Pb4S4SeZn (#160); DD-RSH-CAM+SOC; calculated direct band gap 0.990 eV
TiZr (#164), 2:2 superlattice; WC; DOS near EF (about ±0.4 eV) 1.296 states/eV per atom